DFT results

With EAM (force field), we obtain for Fe<sub>4</sub>Pt<sub>6</sub>CoNi (P4/mmm) (m/n superlattice, m = 1, n = 1) a single-crystal elastic constant C44 of 89.56 GPa, a Poisson's ratio (Hill) of 0.377, a polycrystalline longitudinal sound velocity of 4.236 km s⁻¹, a polycrystalline transverse sound velocity of 1.883 km s⁻¹ and a θ<sub>D</sub> from the mean sound velocity of 270.4 K.
With HSE, we obtain for Ca<sub>2</sub>HfTiSb<sub>4</sub> (P2/m) (m/n superlattice, m = 1, n = 1) a density of states within about 0.4 eV of the Fermi energy of 0.199 states/eV per atom.
Calculations on MgCu2-type ZrV<sub>2</sub> with r²SCAN yield a density of states within about 0.4 eV of the Fermi energy of 1.941 states/eV per atom, a single-crystal elastic constant C11 of 144.4 GPa, a single-crystal elastic constant C12 of 142.1 GPa and a single-crystal elastic constant C44 of -8.64 GPa.
With r²SCAN, we obtain for CuSiAsTe (R3m) a theoretical density of 5.216 g cm⁻³, a nearest-neighbor distance averaged over all atoms of 2.420 Å, a unit cell dimension a of 4.034 Å, a length of lattice vector c of 19.93 Å and an average distance between Si and its 4 nearest neighbours of 2.504 Å.
Calculations on MoW (P4/nmm) (4 + 4 superlattice) with DFT-LDA yield a density of states within about 0.4 eV of the Fermi energy of 0.602 states/eV per atom.
Calculations on B31 rhodium silicide with SCAN (remark: doubtful: it includes the strain energy of another functional's geometry) yield a ΔH<sub>f</sub> of -0.9 eV atom⁻¹. Experimentally, RhSi (P213) has a formation enthalpy of -122.17 kJ/mol.
With rVV10, we obtain for Mn<sub>4</sub>Al<sub>2</sub>InGa (P4/mmm) (m/n superlattice, m = 1, n = 1) a density of states within about 0.4 eV of the Fermi energy of 0.567 states/eV per atom, a spin polarization around the Fermi energy of -33.21 %, an arithmetic mean of the Voigt and Reuss shear moduli of 70.75 GPa, an isotropic Young's modulus in the Voigt–Reuss–Hill (VRH) scheme of 178.7 GPa, a single-crystal elastic constant C11 of 204.2 GPa and a single-crystal elastic constant C12 of 104.4 GPa.
Calculations on TaVMo<sub>2</sub>Mn<sub>2</sub>Ge<sub>2</sub> (P-4m2) (m/n superlattice, m = 1, n = 1) with GGA-PBEsol yield an average volume per atom of 14 Å³/atom.